ordered Mg0.75Cd0.25Te (P-43m, #215), Rh-for-Cd substitution, atomically ordered alloy by r2SCAN+rVV10 with HSE06 band edges (remark: a charge may not be stable) → maximum stable charge state 2 e
fragmentation of surface-bound SiH3CH3 into CH3 and SiH3 adsorbates on Si-terminated TaSi2(10-12) after preadsorption of 17.7 × 10¹⁴ Ta atoms/cm², cell cross-section 1.53 nm^2 by RPBE//rev-vdW-DF2 (remark: the layer has a lower arrangement that the search missed; the barrier may be too high, as the path starts above the reactants' lowest state; the clean surface's value is doubtful) → TS energy shift, covered minus clean surface, gas-referenced -2.51 eV
antipolar Pbca-Hf0.5Zr0.5O2 with 3.12% O-site vacancies that are not charge-compensated, epitaxial constraint: polar phase (001), biaxial strain -2%, orientation of lowest energy for this phase, 1 SQS, Hf16Zr16O62 by HSE06 on r2SCAN+rVV10 geometries (remark: not checked against measurements) → ΔE_HOMO relative to the polar Pca2_1 film, aligned at the anions -0.03 eV, lowest unoccupied level relative to that of the polar Pca21 film, aligned at the anions -0.08 eV
t-ZrO2:Y (P42/nmc) with 12.5% Y on the cation sublattice and 3.12% charge-compensating V_O on the O sublattice, epitaxial constraint: polar phase (111), biaxial strain +2%, orientation of lowest energy for this phase, 1 SQS, Zr28Y4O62 by r2SCAN+rVV10 (remark: this method missed its lab check; the polar phase is strongly distorted; a more distorted form of the stress-free polar phase is lower; the tetragonal cell is distorted, and is tetragonal only on average) → relative energy with respect to the ferroelectric Pca2_1 film -41.2 meV per formula unit
HfO2(-111) (monoclinic, hydroxylated, 2.3 terminal OH nm⁻² + 2.3 bridging OH nm⁻²), C atom (bonded to 3 H and C; one of 3 alike) of intact adsorbed tBuCOOH, coverage = 0.76/nm2 by HSE06 ΔSCF on r2SCAN+rVV10 geometries (remark: not checked against measurements; at best metastable, as a reacted form is lower) → core-level C 1s binding-energy shift (relative to C bonded to 3 H and C in gaseous tBuCOOH, a mean over 3 such atoms) -0.65 eV
incoming H atom adsorbed on Mo(321) with 14.4 NH per nm² already on the surface, cell cross-section 1.11 nm^2 by RPBE//rev-vdW-DF2 (remark: the same calculation in rev-vdW-DF2 missed its lab check on clean surfaces; the search may have missed a lower arrangement of the layer) → ΔE_f (vs. H2(g)) -0.63 eV, ΔE_ads relative to the clean surface (positive = weaker adsorption) 0.06 eV
elementary step CO2* + * → CO* + O* on NiAl(100) with Al termination by harmonic transition-state theory on r2SCAN+rVV10//rev-vdW-DF2 (remark: the same calculation in rev-vdW-DF2 missed its lab check on barriers) → decadic logarithm of the forward rate coefficient in s⁻¹ at 200 °C 5.9, decadic logarithm of the forward rate coefficient in s⁻¹ at 300 °C 7.2, decadic logarithm of the forward rate coefficient in s⁻¹ at 400 °C 8.2, log10(k_rev/s⁻¹) at 300 °C, per site at unit coverages 0.5, log10 of the probability of reaction per surface impingement from the gas at 300 °C 0.0
Ga dangling bond (two As and one O neighbours) near the interface of Al2O3 on Ga-terminated GaAs(001), 0.5 Å into the GaAs from interface 2, the lower cation-terminated (001) face of GaAs against Al2O3, total charge 0, reaction: Ga• + H2 → Ga-H + H by r2SCAN+rVV10 (remark: one path at one site in one model; not checked against measurements) → reaction energy for infinitely separated reactants and products 1.36 eV
beta-silicon nitride, P-for-Si substitution next to a N vacancy defect, 3-fold Si-coordinated N site, mean distance 1.74 Å, total magnetic moment 0 μB for q = 0 and 1 μB for q = -1 by HISS (remark: one charge is never the lowest (negative U)) → mass-weighted structural difference ΔQ = (Σ m_i ΔR_i²)^½ between charge states 0 and -1 1.73 amu^½ Å, ΔR_max between charge states 0 and -1 0.15 angstrom
m-zirconium dioxide, Pt-for-Zr substitution, total magnetization (μB): 1 for q = -3, 0 for q = -4, metastable minimum for q = -4 by r²SCAN (remark: one charge is never the lowest (negative U); it has rearranged away from the named sites; the host also self-traps holes; from an extrapolated curve; such barriers missed their lab check, and real ones can be far lower) → classical hole-capture energy barrier from the crossing of the configuration-coordinate curves, initial charge -4 1.90 eV, activation barrier for capture of a hole at charge -4, Marcus model 1.01 eV
CH3-terminated α-cristobalite SiO2(101) (4.9 Si-CH3/nm²), O atom (in O4Ru; bonded to Ru, and to Si of the surface) of reacted RuO4 (turned into CH3O4Ru (with CH3 from the slab, on Si)), coverage = 0.61/nm2 by HSE06 ΔSCF on r2SCAN+rVV10 geometries (remark: not checked against measurements; other products may be lower) → O 1s core-level shift (CLS) from the line of O bound to Ru in gas-phase RuO4 -2.85 eV
amorphous indium gallium zinc oxide with an atomic ratio of In:Ga:Zn = 2:3:1, Ga atom (bonded to 5 O; 3.78 Å from the defect) at an O vacancy with one H 3.0 Å away (charge -1; as H on metal; the missing O was bonded to 2 Ga and 1 Zn; the metals nearest to the vacant site are Zn at 1.8 Å, In at 2.0 Å, In at 2.5 Å, Ga at 3.3 Å and Ga at 3.5 Å) by LAK on r2SCAN geometries (remark: such values missed their lab check; a learned potential made the glass; metals trap two of the electrons, and in HSE06 such forms are almost never as stable as charge +1; includes a lasting rearrangement of the glass) → ⁷¹Ga quadrupolar coupling constant C_Q -15.5 MHz
missing O atom near the interface of an Al2SiO5 film on GaN(0001), GaN(000-1) N-face/amorphous Al2SiO5, interface 2, 2.5 Å into the Al2SiO5, site with 1 Al + 1 Si nearest neighbours by TASK (remark: one site in one model; a nearby site is lower; a lower state of another sort isn't counted; not converged with the cell's size; a lower structure may be missing; the same calculation in HSE06 missed its lab check) → ε(+2/0) − E_VBM, GaN 1.92 eV
the reaction CH2C* → CH2* + C* on Al-terminated D023-ZrAl3(110) by rev-vdW-DF2 (remark: not checked against measurements) → reaction energy for separately adsorbed reactants and products 0.14 eV
clean (0001) surface of cobalt, Zn atom (in CH3Zn; bonded to C, and to 3 Co of the surface) of reacted ZnMe2 (split into CH3Zn (on Co) and CH3 (on Co)), coverage = 1.19/nm2 by RPBE ΔSCF on r2SCAN+rVV10 geometries (remark: not checked against measurements; other products may be lower) → core-level Zn 2p3/2 binding-energy shift (relative to Zn bonded to 2 C in gaseous ZnMe2, after adding the adsorbate-free surface's work function) -2.66 eV
4H-SiC (P63mc), P on C's site next to interstitial O, 4H polytype, charge 0, spin 1/2, on the quasi-cubic site of C, about C1 symmetry, nucleus: P with 1 O at 1.56 Å and 3 Si at 2.11 to 2.14 Å, part of the defect, 2.91 Å from the atom with the most spin by DD-PBE0 on HSE06 geometries (remark: this charge is never the stable one; probably depends on the cell's size; sensitive to the k-mesh) → atomic spin population (Voronoi partitioning) 0.055 electrons